DFT-LDA predicts that perovskite CaTiO3 with 1 Bi for Ca and 1 Sc for Ti in 8 formula units (one quasi-random cell, stress-free) (remark: not checked against measurements; the perovskite cell's tilts and polarity may come from its cation order) has an energy relative to 0.875 perovskite CaTiO3 + 0.125 perovskite BiScO3 of 53.8 meV per formula unit. r²SCAN on r²SCAN+rVV10 geometries predicts that a surface Hf atom (bonded to 5 O and F, and to O of the adsorbate; 3.3 Å below the adsorbate-free surface's top heavy atom) beside intact adsorbed acetylacetone (enol) on a-HfO<sub>2</sub> (6.7 F/nm²) (coverage 0.84 per nm²) (remark: one small patch, and a learned potential made the glass; the surface is metastable, as it has a lower form) has a Bader charge of Hf (ground state) of 2.67 e and a Bader charge of Hf (with the core hole, counting its charge) of 2.81 e. r²SCAN on HSE06 geometries predicts that Hf on the Al site next to Ti on the Al site in AlN (aluminium nitride) (charge 0, spin 1, about C1 symmetry, nucleus: N with 2 Al at 1.82 to 1.85 Å, 1 Hf at 2.02 Å and 1 Ti at 2.02 Å, 2.02 Å from the atom with the most spin) (remark: the sign means little, as η is near 1) has a quadrupole coupling eQVzz/h of ¹⁴N of 0.55 MHz. DD-PBE0 on HSE06 geometries predicts that a Pt substitutional next to a S substitutional in Si (elemental silicon) (charge -1, spin 1/2, about Cs symmetry, nucleus: Pt with 4 Si at 2.35 to 2.79 Å and 1 S at 2.40 Å, part of the defect and with the most spin) (remark: this charge is never the stable one) has a net spin on the atom (in its Voronoi cell) of 0.217 electrons.